When tetragonal Be5Zn7AsP7 (space group P-4m2) is calculated with r2SCAN, the lattice mismatch strain on Si(001) (best symmetry-preserving match) is 0.0 %, the smallest commensurate supercell area on Si(001) with at most 2% strain is 59 Å², the misfit strain for the best simple symmetry-preserving match to Si(001) is 0.0 % and the misfit strain for the best simple lattice match to Si(001) is 0.0 %.
We ran r2SCAN+rVV10 with HSE06 band edges on Pm-3m TbMg(100) on Pm-3m KZnF3(100) (remark: this method failed a lab check: a barrier's change between two metals on one substrate; 4f levels left out) and found that its n-type SBH is 1.13 eV and its p-type SBH is 5.25 eV.
When thortveitite-type In2Ge2O7 is calculated with r2SCAN, the net magnetization is 0.00 μB per atom.
We ran r2SCAN+rVV10 on Cu(111) on a MgSiN2(100) substrate (remark: this method failed a lab check: work of separation) and found that its work of separation is 1.82 J m⁻².
When triclinic In4BrF3 (space group P1) is calculated with r2SCAN+rVV10, the formation enthalpy is -1.54 eV per atom.
When amorphous Al0.6La0.4O1.5 on 4H-SiC is calculated with r2SCAN (remark: a learned potential made the glass), the insulator mass density ρ is 4.47 g/cm³ and the optical dielectric constant of the insulator is 3.27.
We ran r2SCAN+rVV10 on NaF(100) on a RuSi(110) substrate, coincidence cell 2 and found that its work of separation is 0.455 J m⁻², its shortest nearest-neighbor distance across the interface is 1.71 angstrom and its interfacial dipole is -2.14 eV.
We ran r2SCAN+rVV10 with HSE06 band edges on a film of BaSe(100) on monoclinic HfZrO4(001) [ferroelectric hafnia (100)] and found that its barrier height for holes going from BaSe to HfZrO4 is 2.63 eV and its barrier height for electrons going from HfZrO4 to BaSe is -0.424 eV.
We ran r2SCAN+rVV10 on TiN(100) on an AuSn4(010) substrate and found that its work of separation is 0.996 J m⁻², its shortest nearest-neighbor distance across the interface is 2.86 angstrom and its work function difference (TiN minus AuSn4) is -1.53 eV.
We ran r2SCAN on Hf9HgSn2 (space group P63/mmc) and found that its volume per atom is 21.4 A^3/atom.
We ran r2SCAN, for its lowest face on cubic Hf2OsZn (space group Fm-3m) and found that its specific surface energy is 1.82 J m⁻² and its workfunction ϕ is 4.30 eV.
When MoB2(01-12) on a BaSnO3(100) substrate is calculated with r2SCAN+rVV10, the shortest nearest-neighbor distance across the interface is 1.46 angstrom and the interfacial dipole is 0.206 eV.
When HfN(100) on a TiAl3(001) substrate is calculated with r2SCAN+rVV10, the work of separation is 2.56 J m⁻², the shortest nearest-neighbor distance across the interface is 2.29 angstrom and the work function difference (HfN minus TiAl3) is -2.17 eV.
We ran r2SCAN on tetragonal Ti2GaN (space group P4/nmm) and found that its formation enthalpy is -1.12 eV per atom.
When the InxGa1−xAs (x = 0.6875)–InAs1−xPx (x = 0.75) heterointerface grown on In0.625Al0.375As(001) is calculated with HSE06 with spin–orbit coupling, the barrier height for electrons going from In0.6875Ga0.3125As to InAs0.25P0.75 is 0.303 eV, the barrier height for holes going from In0.6875Ga0.3125As to InAs0.25P0.75 is 0.316 eV, the calculated bandgap of In0.6875Ga0.3125As is 0.464 eV and the calculated bandgap of InAs0.25P0.75 is 1.08 eV.
When KCl(100) on a RuTe2(100) substrate is calculated with r2SCAN+rVV10, the work of separation is 0.248 J m⁻², the shortest nearest-neighbor distance across the interface is 3.50 angstrom and the interfacial dipole is -0.467 eV.
We ran r2SCAN+rVV10 with HSE06 band edges on a film of CaSe(100) on KHoS2(0001), coincidence cell 2 (remark: 4f levels left out) and found that its barrier height for holes going from CaSe to KHoS2 is -2.21 eV and its barrier height for electrons going from KHoS2 to CaSe is -2.55 eV.
We ran r2SCAN+rVV10 on PrH2(110) on a hexagonal GaN(11-20) substrate (remark: this method failed a lab check: work of separation) and found that its work of separation is 1.68 J m⁻².
When Bi(01-12) on a BaZrO3(100) substrate is calculated with r2SCAN+rVV10, the shortest nearest-neighbor distance across the interface is 3.16 angstrom and the interfacial dipole is 0.243 eV.
When Fm-3m NbN(100) on P213 PdGa(100) is calculated with r2SCAN+rVV10, the work of separation is 1.56 J m⁻², the shortest nearest-neighbor distance across the interface is 2.66 angstrom and the work function difference (NbN minus PdGa) is -1.62 eV.
We ran r2SCAN on monoclinic HfTa5C4 (space group C2/m) and found that its shear modulus μ is 136 GPa and its tensile modulus is 348 GPa.
When ZrSi2/InGaAs2(001) is calculated with r2SCAN with HSE06 band edges (remark: this method failed a lab check: a barrier's change between two contacts on one III–V crystal; this method failed a lab check: a barrier's change between two nitrides or other such compounds on Si or Ge), the n-type SBH is 0.152 eV and the p-type SBH is 0.367 eV.
We ran a dielectric-dependent hybrid with spin–orbit coupling on β-Al0.5Ga1.5O3/β-Al0.75In0.25GaO3 on β-Al0.5Ga1.5O3(010) (remark: this method failed a lab check: barrier for holes) and found that its barrier height for holes going from β-Al0.5Ga1.5O3 to β-Al0.75In0.25GaO3 is 0.00410 eV.
When DyH2(111) on a La2SiO5(10-1) substrate is calculated with r2SCAN+rVV10 (remark: this method failed a lab check: work of separation), the work of separation is 1.02 J m⁻².